α-cristobalite SiO2(101) with 2.4 OSiMe3 and 2.4 OH per nm², O atom (in a molecule with no bond to the surface; bonded to H and C; donating an H bond to O) of intact adsorbed acetic acid, coverage 0.61 per nm² by HSE06 ΔSCF on r2SCAN+rVV10 geometries (remark: not checked against measurements; one of several forms of this termination; at best metastable, as a reacted form is lower) → O 1s core-level shift with respect to the O atom bound to H and C in gaseous AcOH -1.56 eV
C-type O3Sc2, nitrogen–vacancy defect pair (N(O)–Va(O)), charge -1, atom: O with 4 Sc at 2.06 to 2.17 Å, 2.8 Å from the defect by r2SCAN ΔSCF (remark: such values missed their lab check) → ΔEB(O 1s) relative to the perfect crystal -0.39 eV, initial-state term of ΔEB(O 1s) (defective minus perfect crystal) -0.33 eV, screening contribution to the O 1s binding-energy shift with respect to the pristine crystal -0.06 eV
amorphous 5:1:3 indium-gallium-zinc oxide, O atom (neighbours Zn at 1.92 Å (which has 5 O), Zn at 2.04 Å (4 O), In at 2.17 Å (5 O), In at 2.18 Å (6 O); 2.52 Å from the defect) at interstitial H (charge -1; as H on metal; nearest metals In at 1.9 Å, In at 2.1 Å, Ga at 2.2 Å, Zn at 3.0 Å and Zn at 3.1 Å) by HSE06 ΔSCF on r2SCAN geometries (remark: not checked against measurements; a learned potential made the glass; usually not the lowest form at this charge; without the cell's charged background, about 0.2 eV higher per unit of positive charge) → XPS chemical shift ΔEb of the O 1s level relative to its mean in the defect-free film -0.12 eV
orthorhombic Hf0.5Zr0.5O2 between TiN(111) electrodes with 5.6 more O per nm², O atom (bonded to 2 Zr at 2.03 to 2.09 Å and 1 Hf at 2.05 Å; 3.8 Å into the orthorhombic Hf0.5Zr0.5O2 from the electrode's outer plane that the polarization points away from) in a stack by LAK ΔSCF on r2SCAN geometries (remark: atoms' shifts narrowly missed their lab check; one small model of the interface; the oxide has a head-to-head domain wall; the shift's zero is unsure by a few tenths of an eV) → ΔEB(O 1s) relative to the average at 3–5.5 Å from the metal in orthorhombic Hf0.5Zr0.5O2 -0.50 eV
glassy InGaZnO4, O atom (of a hydroxyl; neighbours Zn at 2.02 Å (which has 5 O), Zn at 2.14 Å (4 O), In at 2.40 Å (6 O); H at 0.989 Å; 0.99 Å from the defect) at interstitial H (charge -1; as a hydroxyl; nearest metals Zn at 2.4 Å, Zn at 2.4 Å, Zn at 2.5 Å, In at 2.7 Å and Ga at 2.8 Å) by r2SCAN ΔSCF (remark: a learned potential made the glass; metals trap two of the electrons, and in HSE06 such forms are almost never as stable as charge +1; includes a lasting rearrangement of the glass; without the cell's charged background, about 0.2 eV higher per unit of positive charge) → XPS chemical shift ΔEb of the O 1s level relative to its mean in the defect-free film 0.80 eV
a-Y2O3 on a-SiO2, O atom (bonded to 2 Si at 1.63 to 1.64 Å with an angle of 120°; 1.3 Å into the amorphous SiO2 from the interface) in a stack by PBEsol ΔSCF on HSE06 geometries (remark: atoms' shifts narrowly missed their lab check; one small model of the interface; includes this model's interface dipole) → O 1s binding energy shift relative to the average inside the amorphous Y2O3 2.98 eV, initial-state contribution to the O 1s core-level shift relative to the mean line inside the amorphous Y2O3 1.54 eV, O 1s final-state shift vs. the mean BE inside the a-Y2O3 layer 1.44 eV
a-ZrO2 on a-SiO2, O atom (bonded to 4 Zr at 2.14 to 2.34 Å; 2.2 Å into the amorphous ZrO2 from the interface) in a stack by HSE06 ΔSCF (remark: atoms' shifts narrowly missed their lab check; one small model of the interface) → O 1s binding energy shift relative to the average inside the amorphous ZrO2 -0.05 eV
amorphous 1:2:1 indium-gallium-zinc oxide, O atom (neighbours Ga at 1.89 Å (which has 4 O), Zn at 1.99 Å (4 O), Ga at 1.99 Å (4 O), In at 2.29 Å (5 O); 2.43 Å from the defect) at interstitial H (charge -1; as H on metal; nearest metals Ga at 1.7 Å, In at 2.1 Å, In at 2.4 Å, Zn at 2.8 Å and In at 3.0 Å) by HSE06 ΔSCF on r2SCAN geometries (remark: not checked against measurements; a learned potential made the glass; usually not the lowest form at this charge; includes a lasting rearrangement of the glass; without the cell's charged background, about 0.2 eV higher per unit of positive charge) → XPS chemical shift ΔEb of the O 1s level relative to its mean in the defect-free film -0.33 eV
amorphous 3:1:2 indium-gallium-zinc oxide, O atom (neighbours Ga at 1.89 Å (which has 4 O), Zn at 2.06 Å (6 O), Ga at 2.12 Å (5 O), In at 2.14 Å (5 O)), defect-free, melt-quenched sample 6 by HSE06 ΔSCF on r2SCAN geometries (remark: not checked against measurements; a learned potential made the glass) → XPS chemical shift ΔEb of the O 1s level relative to its mean in the defect-free film 0.02 eV
monoclinic HfO2 in P21/c, No. 14, interstitial iridium atom, charge +1, atom: O with 1 Ir at 2.06 Å and 3 Hf at 2.11 to 2.24 Å, 2.1 Å from the defect by r2SCAN ΔSCF (remark: such values missed their lab check) → O 1s core-level shift relative to the same site in the perfect crystal 0.94 eV, O 1s core-level shift with respect to the site-averaged pristine bulk value 0.70 eV, initial-state component of the oxygen 1s XPS chemical shift, referenced to the same crystallographic site in the defect-free host 1.14 eV, ΔEB(O 1s) due to final-state effects (vs. the same site in the pristine host) -0.20 eV
amorphous GaZnO_x (Ga/Zn = 1/2), O atom (neighbours Ga at 1.82 Å (which has 4 O), Zn at 1.92 Å (4 O), Zn at 1.93 Å (4 O); 2.99 Å from the defect) at an O vacancy (charge 0; the missing O was bonded to 4 Zn; nearest metals Zn at 1.5 Å, Zn at 1.5 Å, Zn at 1.8 Å, Ga at 2.9 Å and Zn at 3.0 Å) by HSE06 ΔSCF on r2SCAN geometries (remark: not checked against measurements; a learned potential made the glass) → XPS chemical shift ΔEb of the O 1s level relative to its mean in the defect-free film -0.72 eV
amorphous In-Zn oxide (In:Zn = 1:1), O atom (neighbours Zn at 1.98 Å (which has 4 O), Zn at 2.00 Å (4 O), Zn at 2.06 Å (4 O), In at 2.17 Å (5 O); 2.73 Å from the defect) at an O vacancy (charge 0; the missing O was bonded to 3 In; nearest metals In at 1.8 Å, In at 1.9 Å, In at 2.7 Å, Zn at 3.0 Å and Zn at 3.3 Å) by LAK ΔSCF on r2SCAN geometries (remark: not checked against measurements; a learned potential made the glass) → XPS chemical shift ΔEb of the O 1s level relative to its mean in the defect-free film 0.25 eV
amorphous Al2O3 between TiN(001) electrodes with 5.2 more O per nm², O atom (bonded to 2 Al at 1.82 to 2.02 Å and 1 Ti at 1.86 Å; bonded to the added Al; 2.0 Å into the amorphous Al2O3 from the electrode's outer plane) at Al on Ti's site (2.0 Å into the amorphous Al2O3 from the electrode's outer plane) in a stack by PBEsol ΔSCF on r2SCAN geometries (remark: atoms' shifts narrowly missed their lab check; one small model of the interface; the stack has a lower, rebuilt form; includes a wider rearrangement of the stack; atoms move off their sites) → O 1s core-level shift (CLS) referenced to the same atom in the defect-free cell 0.88 eV, initial-state O 1s binding energy shift relative to the same atom in the defect-free structure 0.26 eV, final-state term of ΔEB(O 1s) relative to the same atom in the defect-free model 0.62 eV
amorphous 2:3:1 indium-gallium-zinc oxide, O atom (neighbours Ga at 1.84 Å (which has 4 O), Ga at 1.86 Å (5 O), Zn at 1.92 Å (5 O)), defect-free, melt-quenched sample 2 by LAK ΔSCF on r2SCAN geometries (remark: not checked against measurements; a learned potential made the glass) → XPS chemical shift ΔEb of the O 1s level relative to its mean in the defect-free film -0.11 eV
SiO2/Si(001) (model 4), O atom (bonded to 2 Si at 1.57 to 1.74 Å with an angle of 154°; 3.5 Å from the defect's centre; 4.7 Å into the amorphous SiO2 from the interface) at an O dangling bond (backed by one Si) (charge -1; 3.1 Å into the amorphous SiO2 from the interface) in a stack by PBEsol ΔSCF on HSE06 geometries (remark: atoms' shifts narrowly missed their lab check; one small model of the interface) → O 1s core-level shift with respect to the mean binding energy in the interior of a-SiO2 without the defect -2.32 eV, initial-state part of ΔEB(O 1s) w.r.t. the mean EB of interior sites in amorphous SiO2 with the defect absent -2.11 eV, total minus initial-state O 1s BE shift, both measured from the mean line inside the amorphous SiO2 with the defect absent -0.21 eV
amorphous HfO2 sandwiched between TiN(001) electrodes with 5.2 additional O atoms/nm², O atom (bonded to 1 Ti at 1.83 Å and 2 Hf at 2.07 to 2.10 Å; 2.8 Å from the defect's centre; 1.8 Å into the amorphous HfO2 from the electrode's outer plane) at interstitial O (1.8 Å into the amorphous HfO2 from the electrode's outer plane) in a stack by PBEsol ΔSCF on r2SCAN geometries (remark: atoms' shifts narrowly missed their lab check; one small model of the interface; the stack has a lower, rebuilt form; includes a wider rearrangement of the stack; atoms move off their sites) → O 1s core-level shift (CLS) referenced to the same atom in the defect-free cell -0.21 eV, initial-state O 1s binding energy shift relative to the same atom in the defect-free structure -0.34 eV, final-state term of ΔEB(O 1s) relative to the same atom in the defect-free model 0.13 eV
clean (111) surface of iridium, O atom (in CO; bonded to C; one of 2 alike) of reacted CoCp(CO)2 (split into C5H5Co (on Ir) and 2 × CO (on Ir)), coverage 0.98 × 10¹⁴ cm⁻² by RPBE ΔSCF on r2SCAN+rVV10 geometries (remark: not checked against measurements; other products may be lower) → core-level O 1s binding-energy shift (relative to O bonded to C in gaseous CoCp(CO)2, after adding the adsorbate-free surface's work function) -1.34 eV
sinoite (N2OSi2), oxygen–vacancy defect pair (O(N)–Va(Si)), charge +1, atom: O with 2 Si at 1.63 to 1.65 Å, part of the defect by PBEsol ΔSCF on r2SCAN geometries (remark: such values missed their lab check) → ΔEB(O 1s) relative to the perfect crystal 0.82 eV
amorphous 2:1:3 indium-gallium-zinc oxide, O atom (of a hydroxyl; neighbours Zn at 1.98 Å (which has 4 O), In at 2.17 Å (4 O), In at 2.21 Å (6 O); H at 1.012 Å; 1.01 Å from the defect) at interstitial H (charge -1; as a hydroxyl; nearest metals Zn at 2.4 Å, Ga at 2.5 Å, In at 2.7 Å, In at 2.7 Å and In at 2.7 Å) by LAK ΔSCF on r2SCAN geometries (remark: a learned potential made the glass; metals trap two of the electrons, and in HSE06 such forms are almost never as stable as charge +1; includes a lasting rearrangement of the glass; without the cell's charged background, about 0.2 eV higher per unit of positive charge) → XPS chemical shift ΔEb of the O 1s level relative to its mean in the defect-free film 0.89 eV
amorphous 4:1:1 indium-gallium-zinc oxide, O atom (of a hydroxyl; neighbours In at 2.18 Å (which has 6 O), In at 2.18 Å (6 O), In at 2.27 Å (6 O); H at 0.980 Å; 0.98 Å from the defect) at interstitial H (charge -1; as a hydroxyl; nearest metals Zn at 2.3 Å, In at 2.5 Å, In at 2.6 Å, In at 2.6 Å and In at 2.8 Å) by r2SCAN ΔSCF (remark: a learned potential made the glass; it may ionize in a larger cell; metals trap two of the electrons, and in HSE06 such forms are almost never as stable as charge +1; without the cell's charged background, about 0.2 eV higher per unit of positive charge) → XPS chemical shift ΔEb of the O 1s level relative to its mean in the defect-free film 1.51 eV
amorphous 3:1:1 indium-gallium-zinc oxide, O atom (neighbours Ga at 1.95 Å (which has 4 O), In at 2.15 Å (5 O), In at 2.18 Å (5 O), In at 2.25 Å (6 O)), defect-free, melt-quenched sample 4 by HSE06 ΔSCF on r2SCAN geometries (remark: not checked against measurements; a learned potential made the glass) → XPS chemical shift ΔEb of the O 1s level relative to its mean in the defect-free film 0.74 eV
a-HfO2 on a-InGaZnO4, O atom (bonded to 2 Ga at 1.86 to 1.89 Å, 1 Hf at 2.26 Å and 1 In at 2.34 Å; 3.3 Å from the defect's centre; 2.0 Å into the amorphous InGaZnO4 from the interface) at interstitial H (charge +1; 0.4 Å into the amorphous HfO2 from the interface) in a stack by r2SCAN ΔSCF on HSE06 geometries (remark: atoms' shifts narrowly missed their lab check; one small model of the interface; includes a wider rearrangement of the stack) → O 1s core-level shift (CLS) referenced to the same atom in the defect-free cell 0.64 eV
a-ZrO2 on a-Al2O3, O atom (bonded to 2 Al at 1.84 to 1.92 Å and 1 Zr at 2.10 Å; 2.2 Å from the defect's centre; 0.4 Å into the amorphous Al2O3 from the interface) at an O vacancy (charge +2; 0.6 Å into the amorphous ZrO2 from the interface) in a stack by HSE06 ΔSCF (remark: atoms' shifts narrowly missed their lab check; one small model of the interface; includes a wider rearrangement of the stack) → O 1s core-level shift (CLS) referenced to the same atom in the defect-free cell 1.26 eV
hexagonal La2O3, zirconium on the lanthanum site, charge +1, atom: O with 1 Zr at 2.06 Å, 3 La at 2.41 to 2.44 Å and 1 O at 2.63 Å, 2.1 Å from the defect by PBEsol ΔSCF on r2SCAN geometries (remark: such values missed their lab check) → O 1s core-level shift relative to the same site in the perfect crystal 0.48 eV, O 1s core-level shift with respect to the site-averaged pristine bulk value 0.61 eV
amorphous 1:3:6 indium-gallium-zinc oxide, O atom (neighbours Ga at 1.86 Å (which has 4 O), Zn at 1.95 Å (4 O), Zn at 2.00 Å (3 O), Zn at 2.24 Å (4 O); 2.69 Å from the defect) at an O vacancy (charge 0; the missing O was bonded to 4 Zn; nearest metals Zn at 1.6 Å, Zn at 1.7 Å, Zn at 1.8 Å, Zn at 1.9 Å and Zn at 2.7 Å) by LAK ΔSCF on r2SCAN geometries (remark: not checked against measurements; a learned potential made the glass) → XPS chemical shift ΔEb of the O 1s level relative to its mean in the defect-free film -0.13 eV
clean (111) surface of copper, O atom (bonded to H and O, and to Cu of the surface) of intact adsorbed H2O2, coverage 1.14 × 10¹⁴ cm⁻² by PBEsol ΔSCF on r2SCAN+rVV10 geometries (remark: not checked against measurements; at best metastable, as a reacted form is lower) → O 1s binding energy shift vs. O bound to H and O in gaseous H2O2, after adding the work function of the adsorbate-free surface -3.04 eV
a-HfO2 on a-SiO2, O atom (bonded to 3 Hf at 2.04 to 2.11 Å; 4.2 Å from the defect's centre; 1.6 Å into the amorphous HfO2 from the interface) at interstitial H (charge +1; 4.6 Å into the amorphous HfO2 from the interface) in a stack by r2SCAN ΔSCF on HSE06 geometries (remark: atoms' shifts narrowly missed their lab check; one small model of the interface) → O 1s core-level shift (CLS) referenced to the same atom in the defect-free cell 0.18 eV
amorphous In-Ga-Zn oxide (In:Ga:Zn = 1:3:2), O atom (neighbours Ga at 1.86 Å (which has 4 O), Ga at 1.88 Å (4 O), Ga at 1.89 Å (4 O)), defect-free, quenched sample 4 by HSE06 ΔSCF on r2SCAN geometries (remark: not checked against measurements; a learned potential made the glass) → XPS chemical shift ΔEb of the O 1s level relative to its mean in the defect-free film 0.97 eV
(2×1)-reconstructed Si(100) surface with each dimer atom capped by one H, O atom (in O2S; bonded to S) of reacted SO2 (inserted into a surface Si-Si bond), coverage 0.85 × 10¹⁴ cm⁻² by HSE06 ΔSCF on r2SCAN+rVV10 geometries (remark: not checked against measurements; other products may be lower) → ΔBE(O 1s) vs. O bonded to S in SO2(g) -4.72 eV
glassy In2O3, O atom (neighbours In at 2.02 Å (which has 5 O), In at 2.15 Å (6 O), In at 2.17 Å (5 O)), defect-free, melt-quenched sample 2 by LAK ΔSCF on r2SCAN geometries (remark: not checked against measurements; a learned potential made the glass) → XPS chemical shift ΔEb of the O 1s level relative to its mean in the defect-free film -0.09 eV
clean CoSi2(111) surface with Si–Co–Si trilayer termination, O atom (in C5MoO5; bonded to C; one of 5 alike) of reacted Mo(CO)6 (split into C5MoO5 (on Co and Si) and CO (on Co)), coverage 0.91 × 10¹⁴ cm⁻² by RPBE ΔSCF on r2SCAN+rVV10 geometries (remark: not checked against measurements; other products may be lower; a charge-transfer final state, so the main line may lie higher) → O 1s binding energy plus the adsorbate-free surface's work function, minus the 1s binding energy of O bonded to C in gaseous hexacarbonylmolybdenum -2.05 eV
(001)-oriented monoclinic HfO2 between (001)-oriented TaN electrodes, O atom (bonded to 3 Hf at 2.00 to 2.12 Å; 3.4 Å into the monoclinic HfO2(001) from the electrode's outer plane) in a stack by r2SCAN ΔSCF (remark: atoms' shifts narrowly missed their lab check; one small model of the interface; the stack has a lower, rebuilt form; the shift's zero is unsure by a few tenths of an eV) → O 1s BE shift (reference: mean peak position in monoclinic HfO2(001), 3–5.5 Å from the metal) -0.38 eV